Computed values

monoclinic HfO2 (space group P21/c), Sr on Hf's site, net spin 2 μB at charge +2 and 1 μB at charge +1, in a metastable form at charge +1 by hybrid DFT (HSE06) (remark: the host also self-traps holes; such energies were too low in their lab check) => vertical optical ionization energy, hole to the valence band, initial charge state +2 2.00 eV